CrB4 (space group Pnnm) by r2SCAN -> interband contribution to ε2 at 3 eV 22, interband contribution to ε2 at 5 eV 13
K2Fe2S3O12 (space group P212121) by r²SCAN+U -> compression modulus 50 GPa
Cu3LaSe3 (space group R-3) by r2SCAN -> hole effective mass in the ab plane 0.58 m0, c-axis hole mass mh,c 1.2 m0
Ga4Cu4Sr (space group I4/m) by r2SCAN -> cell volume per atom 17.6 Å^3/atom
Ru5Zr2HfB2 (space group P4/mbm) by r2SCAN -> volume-specific absorption cross-section σ_abs/V of a small sphere in H₂O (400–700 nm) 7.4 μm²/μm³, volume-specific absorption cross-section σ_abs/V of a small sphere in H₂O (700–1350 nm) 5.2 μm²/μm³
AuBiO2 (space group P63/mmc) by r²SCAN shifted to the HSE06 gap -> static index of refraction (electronic only) 2.45, high-frequency dielectric constant 5.98, 589 nm refractive index 2.60, optical birefringence (λ → ∞) 0.149, birefringence (λ = 589 nm) 0.220, direct absorption onset at α = 1 μm⁻¹ 2.79 eV
Mg4Mn5Te3O18 (space group C2/c) by r²SCAN+U -> first-neighbor distance r(Te–O) 1.91 Å, first-neighbor distance r(Mg–O) 1.92 Å, first-neighbor distance r(Mn–O) 2.03 Å
Cu2AgRb3Cl8 (space group C2/m) by r²SCAN+U+rVV10 -> E_f -1.35 eV atom⁻¹
VHf10Sb5 (space group I422) by r2SCAN -> minimum Hf–Hf interatomic distance 2.78 Å, first-neighbor distance r(V–Sb) 2.78 Å, first-neighbor distance r(Hf–V) 2.86 Å, first-neighbor distance r(Hf–Sb) 2.90 Å
Zr5Co4Ni (space group P4/mmm) by r2SCAN -> 4d-projected local density of states at the Fermi level per eV per zirconium atom 0.87, 3d-projected local density of states at the Fermi level per eV per cobalt atom 0.26, 3d-projected local density of states at the Fermi level per eV per nickel atom 0.76
C14H16ClNO2 (space group P21) by r²SCAN+rVV10 -> unsigned quadrupole coupling constant (QCC) of Cl 67.8 MHz, highest NQR transition frequency for Cl 34.0 MHz
Na2Tm2B2TeO10 (space group P21/c) by r2SCAN -> E_f -2.68 eV atom⁻¹
RhCdF6 (space group R-3) by r²SCAN shifted to the HSE06 gap -> static index of refraction (electronic only) 1.73, high-frequency dielectric constant 3.01, 589 nm refractive index 1.86, optical birefringence (λ → ∞) 0.048, birefringence (λ = 589 nm) 0.153, direct absorption onset at α = 1 μm⁻¹ 2.24 eV
CdTbCsSe3 (space group Cmcm) by r²SCAN+rVV10 -> EFG tensor eigenvalue Vzz for Cs 5.17 ×10²¹ V/m², η of the EFG at Cs 0.17, unsigned quadrupole coupling constant (QCC) of Cs 0.429 MHz, highest NQR transition frequency for Cs 0.092 MHz, EFG tensor eigenvalue Vzz for Cd -7.12 ×10²¹ V/m², η of the EFG at Cd 0.06
C6H18MnN4Se3Sn (space group P-1) by r²SCAN+rVV10 -> electron band mass 1.70 m0
Hg3Te2Se (space group Imm2) by r²SCAN+rVV10 -> electron occupation of the 4p subshell per selenium atom 4.9, selenium 4p band centre (filled states only, Fermi level at zero) -2.86 eV
TaMgBa2O6 (space group Fm-3m) by r2SCAN -> reflectance at a wavelength of 450 nm 9 %, reflectance at a wavelength of 550 nm 8 %, reflectance at a wavelength of 633 nm 5 %, reflectance at a wavelength of 650 nm 5 %
AuPt6Ni2 (space group C2/m) by r2SCAN -> electron occupation of the 3d subshell per nickel atom 8.6, nickel 3d band centre (filled states only, Fermi level at zero) -2.58 eV, electron occupation of the 5d subshell per platinum atom 9.0, platinum 5d band centre (filled states only, Fermi level at zero) -3.38 eV, electron occupation of the 5d subshell per gold atom 9.7, gold 5d band centre (filled states only, Fermi level at zero) -4.58 eV
BaCu2F8 (space group I422) by r2SCAN -> valence-band separation Ev1 − Ev2 0.00 eV
MnGe13Si17P (space group Pm) by r2SCAN -> density-of-states mass of conduction electrons 0.51 m0, electron effective density of states (Nc) at room temperature 9.1e+18 cm⁻³, energy separation to the next conduction band of the same spin 0.66 eV, effective hole mass 0.39 m0, mdh* 0.69 m0, valence-band effective DOS at room temperature 1.4e+19 cm⁻³
CrCdO3 (space group P-1) by r²SCAN+U -> valence-band hole effective mass at an angle of 17° to a 1.1 m0, hole effective mass mh* at 14° from [010] 2.2 m0, hole effective mass at 8° from the normal to the ab plane 6.5 m0
InTeCl (space group P21/c) by r²SCAN+rVV10 -> electron effective mass parallel to the layers 1.1 m0, density-of-states mass of conduction electrons 2.6 m0, electron effective density of states (Nc) at room temperature 1e+20 cm⁻³, energy separation to the next conduction band 0.00 eV, effective hole mass 1.2 m0, in-plane hole effective mass m*h,∥ 0.81 m0
BiCoZr2 (space group P21/m) by r2SCAN -> mean Bader charge on zirconium atoms 1.37 e, mean Bader charge on cobalt atoms -1.53 e, mean Bader charge on bismuth atoms -1.22 e
AlZnTi2 (space group P4/mmm) by r2SCAN -> E_f -0.36 eV atom⁻¹